First-principles data

## InGaAs₂, recoiling In atom, CuAu-type ordered zincblende, As_4 first-neighbour shell, 144 atoms, T = 0 K, direction about 3° from [1̄1̄1̄] and 67° to the closest bond, passing 2.1 Å from the As atom 4.3 Å ahead
r²SCAN molecular dynamics results
remark: may be off, as a trajectory didn't conserve energy well
maximum kinetic energy of any atom other than the PKA at a recoil energy of 9.09 eV: 0.3 eV

## gas-phase reaction AlMeCl2 → AlCl2 + Me
a collision-limit estimate on CCSD(T)//PBE0-D3(BJ) results
remark: not checked against measurements
log10(k∞,max/s⁻¹) at 200 °C: -20.9
log10(k∞,max/s⁻¹) at 300 °C: -14.2
log10(k∞,max/s⁻¹) at 400 °C: -9.5

## transfer of H from adsorbed Mo(N(CH₃)₂)4 to the surface, giving Mo(CH₃NCH₂)(N(CH₃)₂)3* and H*, on Mo(110) carrying 9.1 NH per nm², simulation cell of 1.75 nm² in the surface plane
optB88-vdW//rev-vdW-DF2 results
remark: the same calculation in rev-vdW-DF2 missed its lab check on clean surfaces' barriers; the layer rearranges into a higher form than its reference, and a lower one may exist; the layer has a lower arrangement that the search missed
energy barrier for the surface reaction from the adsorbed initial state: 0.56 eV

## single Sn adatom at a type-A step edge (square microfacet) of Ti(0001)
transition-state theory on PBEsol results
remark: the same calculation in r2SCAN+rVV10 missed its lab check on barriers
hopping rate per path along the step edge, at its foot, at 25 °C: 3.4e+08 s⁻¹
hopping rate per path along the step edge, at its foot, at 100 °C: 1.9e+09 s⁻¹
hopping rate per path along the step edge, at its foot, at 250 °C: 1.3e+10 s⁻¹
hopping rate per path along the step edge, at its foot, at 400 °C: 3.9e+10 s⁻¹

## amorphous Ga-Zn oxide (Ga:Zn = 1:5), Zn atom (bonded to 4 O; 3.45 Å from the defect) at an O vacancy holding one H (charge +1; as H on metal; the missing O was bonded to 4 Zn; nearest metals Zn at 1.6 Å, Zn at 2.0 Å, Zn at 2.1 Å, Zn at 2.9 Å and Zn at 3.5 Å)
r2SCAN meta-GGA results
remark: not checked against measurements; a learned potential made the glass; without the cell's charged background, about 0.2 eV higher per unit of positive charge; with the core hole its sign may differ
Zn 1s binding energy shift in the initial-state approximation, relative to the Zn mean in the pristine film: -0.49 eV
initial-state chemical shift of the Zn 1s XPS binding energy from the same atom's defect-free value: -0.13 eV

## (101) surface of α-cristobalite SiO₂ with a single-silanol density of 4.9 nm⁻², O atom (in GeH3O3; bonded to O and Ge) of the adsorbed product of the step O-GeH3* + O3 → O-GeH2(OOOH)* (earlier: Ge2H6 binds at O-H and loses GeH3 as GeH4; GeH3 = germyl), surface coverage 0.61 nm⁻²
r²SCAN ΔSCF on r²SCAN+rVV10 geometries results
remark: its lab check passed, but had no case like this; the product may have lower forms
O 1s binding energy (referenced to the vacuum level of the adsorbate-free surface, calibrated to one measured line): 538.67 eV
oxygen 1s core-electron binding energy shift (ΔCEBE) from the same level in the substrate: 0.70 eV
initial-state part of BE(O 1s) − BE(substrate O 1s): 1.27 eV
ΔBE_final(O 1s) vs. substrate peak: -0.57 eV

## AlCl₃* → AlCl₂* + Cl* on Al/Cu-terminated η2-CuAl(001) (axes b < c < a)
optB88-vdW//rev-vdW-DF2 results
remark: this method puts whole depositions too far uphill
reaction energy relative to isolated adsorbed species, without coadsorbate interactions: 0.13 eV

## Ga₂O₃ in the amorphous state, O atom (bonded to 3 Ga; to 4 Ga without the defect; 3.91 Å from the defect) at an O vacancy with one H 2.4 Å away (charge -1; as H on metal; the missing O was bonded to 4 Ga; the metals nearest to the vacant site are Ga at 1.2 Å, Ga at 1.5 Å, Ga at 3.2 Å, Ga at 3.4 Å and Ga at 3.4 Å)
r2SCAN meta-GGA results
remark: not checked against measurements; a learned potential made the glass; metals trap two of the electrons; without the cell's charged background, about 0.2 eV higher per unit of positive charge; with the core hole its sign may differ
O 1s binding energy shift in the initial-state approximation, relative to the O mean in the pristine film: 0.06 eV
initial-state chemical shift of the O 1s XPS binding energy from the same atom's defect-free value: -0.25 eV